DFT results

PBEsol on HSE06 geometries gives N on O's site next to a vacancy of Zn in wurtzite ZnO [P63mc] (charge 0, spin 1/2, about C1 symmetry, nucleus: Zn with 4 O at 1.93 to 2.07 Å, 2.9 Å from the atom with the most spin) (remark: this charge is never the stable one) a ⁶⁷Zn quadrupolar coupling constant CQ of 23.7 MHz and a net unpaired spin inside the atomic Voronoi polyhedron of 0.005 electrons. PBEsol predicts that the band of the symmetric Si-H stretch of SiH3 bonded to Si (one mode per cell) at the reacting site after the step SiH4(g) → SiH3* + H* (at an adatom and the nearest rest atom (bare Si and bare Si)) on clean Si(111)-2×2 with adatoms (slab model with a cell area of 1.5 nm²) (remark: not checked against measurements; the product may have lower forms; rough, from few k-points) has an IIR per cell (in-plane, x + y) of 1.1 km/mol. transition-state theory on ωB97M-V//r²SCAN+rVV10 gives tetrakis(ethylmethylamido)hafnium adsorbed on a full inhibitor layer of trimethoxy(propyl)silane (bound by Si(nPr)(OMe)3 + H* → SiC5H13O2* + CH4O; 2.5 per nm²) on amorphous HfO₂ film surface with an areal OH density of 6.7/nm² (1.19 nm² periodic slab model) (remark: not checked against measurements; one patch of a glass that a learned potential made; with estimated vibrations) a log10 of the rate constant for non-dissociative desorption in s⁻¹ at 150 °C of 11.7. r²SCAN+rVV10 gives a free-standing (101) film of 12 cation layers cut from polar orthorhombic (Pca21) Hf0.5Zr0.5O2 (polar axis c, Hf and Zr in alternate planes, with 1 × (F⁻ added on the positive face and O replaced by F on the negative face) per 37 Å² cell) (remark: not checked against measurements) an effective coordination number in cation layer 1, counted from the positively polarized surface of 5.1, an effective coordination number in cation layer 2, counted from the positively polarized surface of 6.6, an effective coordination number in cation layer 3, counted from the positively polarized surface of 6.8, an effective coordination number in cation layer 4, counted from the positively polarized surface of 6.7, an effective coordination number in cation layer 5, counted from the positively polarized surface of 6.8 and an effective coordination number in cation layer 6, counted from the positively polarized surface of 6.8. r²SCAN+rVV10//rev-vdW-DF2 gives scission of ScI* into Sc* and I* on an Al₃Sc(111) surface exposing both Al and Sc (remark: the same calculation in rev-vdW-DF2 missed its lab check; no saddle was found on the path) an energy of the highest point on the proposed path relative to the adsorbed reactant of 1.00 eV. rev-vdW-DF2 predicts that Pt adatom on a freestanding 1T-phase PtSe₂ monolayer (remark: not checked against measurements) has a binding energy of the free neutral atom to the sheet (positive if bound) of 3.59 eV. PBEsol ΔSCF on r²SCAN+rVV10 geometries gives a surface O atom (bonded to Si; accepting an H bond from N, accepting an H bond from O; 0.4 Å below the adsorbate-free surface's top heavy atom) beside reacted HNMe2 (turned into C2H8N (with H from the slab, with no bond to the surface)) on am-SiO₂ with a surface OH concentration of 4.1 per nm² (surface concentration Γ = 0.69 nm⁻²) (remark: its lab check passed, but had no case like this; one small patch, and a learned potential made the glass; the surface is metastable, as it has a lower form; other products may be lower) an O 1s binding energy (referenced to the vacuum level of the adsorbate-free surface, calibrated to one measured line) of 536.23 eV and a ΔBE(O 1s) vs. the substrate peak of -1.93 eV. RPBE on rescaled rev-vdW-DF2 geometries predicts that substitutional Cl at the Ni site 3.3 Å below the Ni/Si-terminated NiSi(010) surface (lattice constants ordered b < a < c) (remark: the same calculation in rev-vdW-DF2 missed its lab check on pure metals; metastable, as a structure with a displaced host atom lies lower) has an energy to replace nickel with chlorine, using ferromagnetic solid nickel and gas-phase HCl minus ½ H₂ as reservoirs of 5.34 eV and an E_seg (vs. equivalent site 5.0 Å deep, negative when this site is preferred) of -0.29 eV. r²SCAN+rVV10 gives vacancy-compensated Dy-doped ZrO₂ (monoclinic, P21/c) with 18.8% Dy on cation sites and 4.69% vacancies on O sites (stress-free, Zr₂₆Dy₆O₆₁ SQS supercell, one configuration) an effective coordination number of dysprosium of 6.6, a d_mean(Dy), bond length of 2.291 Å, an effective coordination number of zirconium of 6.4, a d_mean(Zr), bond length of 2.132 Å, an effective coordination number of oxygen of 3.3 and a d_mean(O), bond length of 2.153 Å. ωB97M-V without VV10//ωB97X-D3(BJ) predicts that gaseous SiHEt2 (name: diethylhydridosilicon) (remark: not checked against measurements) has a rotationally averaged electronic polarisability in the static limit of 12.5 Å^3. r²SCAN+rVV10 predicts that one Ti atom on free-standing graphene with a four-atom hole (one C and its three neighbours) whose 6 rim atoms each carry one H (where it lands) (remark: this method missed its lab check) has a magnitude of z relative to the sheet midplane of 1.25 Å. LAK on r²SCAN geometries gives an O atom (bonded to 3 In and 1 Zn; 3.83 Å from the defect) at an O vacancy (charge 0; the missing O was bonded to 3 In and 1 Zn; nearest metals Zn at 1.9 Å, In at 2.0 Å, In at 2.1 Å, In at 2.3 Å and In at 3.7 Å) in amorphous oxide with a metal composition of In:Ga:Zn = 4:1:1 (remark: such values missed their lab check; a learned potential made the glass; it may ionize in a larger cell) a ¹⁷O quadrupolar coupling constant C_Q of -2.70 MHz.